{"formula": "monoclinic ZrO2", "sg": "P21/c", "case": "Cu on Zr's site, net spin 2 μB at charge +1 and 1 μB at charge 0", "xc": "HSE06", "remark": "the same atoms are lower as another defect; the host itself traps this carrier about as well", "transition level above valence band (+1/0) [eV]": 0.50, "transition level below conduction band (+1/0) [eV]": 4.79}
{"formula": "C", "sg": "Fd-3m", "case": "B on C's site next to a vacancy of C, net spin 1 μB at charge -2 and 0 μB at charge -3", "xc": "DD-r²SCAN", "remark": "the pair isn't bound at some charges; an unsure charge correction", "transition level above valence band (-2/-3) [eV]": 5.30, "transition level below conduction band (-2/-3) [eV]": 0.29}
{"formula": "Zn-for-S substitution in a freestanding 2H-phase MoS2 monolayer", "xc": "HSE06", "remark": "such values missed their lab check", "transition level above valence band (+1/0) [eV]": 0.40, "transition level below conduction band (+1/0) [eV]": 1.82, "transition level relative to the vacuum level (+1/0) [eV]": -5.97, "transition level above valence band (0/-1) [eV]": 1.80, "transition level below conduction band (0/-1) [eV]": 0.42, "transition level relative to the vacuum level (0/-1) [eV]": -4.58}
{"formula": "cubic yttrium oxide", "case": "substitutional Ge on the Y site, on the Y site with 6 O neighbours at a mean 2.28 Å, net spin 0 μB at charge +1 and 1 μB at charge 0", "xc": "DD-r²SCAN", "remark": "one charge is never the lowest (negative U)", "transition level above valence band (+1/0) [eV]": 5.02, "transition level below conduction band (+1/0) [eV]": 1.79}